* perovskite-phase KTaO3, R-3m film in (111) orientation, strained -2% along both in-plane directions, a ≤ b ≤ c in the pseudocubic basis: PBEsol on r²SCAN+rVV10 geometries (remark: not checked against measurements) average Born effective charge of O along the a axis -3.29 e, mean Born effective charge Z*bb of O -3.29 e, ⟨Z*cc⟩ of O -3.29 e